DFT results

Task: estimate the AK13 result for In3Ga4P4As3 (R3m).
Answer: m_e* 0.13 m_0